DFT results

LiCaSb [#62] | DFT-PBEsol | strong-absorption onset (α = 10 μm⁻¹) 1.831 eV | reflectivity at 589 nm 43.22 % | index of refraction n for 589 nm light 4.624 | extinction coefficient k at 589 nm 0.970 | index of refraction n for 193 nm light 0.874 | extinction coefficient k at 193 nm 1.931
Cd5HgTe6 [C2], (100) surface, 13.8 Å film | DFT-HSE06 | average nearest-neighbor distance ⟨dNN⟩ 2.799 Å | film thickness (nucleus to nucleus) 12.07 Å | shortest interatomic distance 2.778 Å
KZnSb [P-6m2], (11-20) surface, 4.5 Å film | r2SCAN+SOC | ionization potential (IP) 3.4 eV
Hf2Ti2VN5 [#166], neutral hafnium-on-vanadium antisite, 40-atom cell | DFT-r2SCAN | average outward movement of the atoms coordinating the defect site 0.052 Å | greatest distance moved by any host atom 0.100 Å
Ba2CuO2F [#166], substitutional nickel impurity at the copper site, 1 in 7 | DFT-HSE06 (remark: doubtful: the k-points may have missed a band edge, or a crossing of bands) | computed largest gap near EF 3.422 eV | computed energy separation between the highest filled and lowest empty states 3.422 eV
TaTiNbW4Cr [#8] | DFT-r2SCAN | computed energy gap 0.0 eV
HfCoSi(010) [#62], 9.5 Å film | DFT-PBEsol | surface energy 2.8 J/m2
LiBaBi(100) [#129], 7.5 Å film | DFT-r2SCAN (remark: doubtful: it includes the strain energy of another functional's geometry) | surface energy 0.6 J/m2
ZrSSe(010) [#62], 3.8 Å film | DFT-HSE06 | ionization potential (IP) 6.7 eV
C54 RuAl2, substitutional thallium impurity at the aluminum site, 3.12% Tl | r2SCAN+D3(BJ)-ATM | computed energy separation between the highest filled and lowest empty states 0.143 eV
SnGe3Se8 [C2], neutral Ge vacancy (site 1 of 2), 36-atom cell | DFT-PBEsol | computed largest gap near EF 0.862 eV | computed energy separation between the highest filled and lowest empty states 0.862 eV
Ni2AgIn2(10-10) [#164], 11.2 Å film | DFT-r2SCAN | work function φ 4.3 eV
beta-MoB [Cmcm] | r2SCAN+SOC | average DOS within approximately ±0.2 eV of the Fermi level 0.420 states/eV per atom | mean magnitude of the group velocity on the Fermi surface 6.042 10⁵ m/s
TlSbSe2 [#1], neutral antimony-on-selenium antisite (site 1 of 4), 32-atom cell, from the pure elements | DFT-PBEsol | formation enthalpy 1.3 eV
VHf2S6 [#162] | r2SCAN+rVV10 | net magnetization 0.1 μB/atom
TiVO4 [C2221], (110) surface, 13.8 Å film | DFT-HSE06 | electron affinity 4.5 eV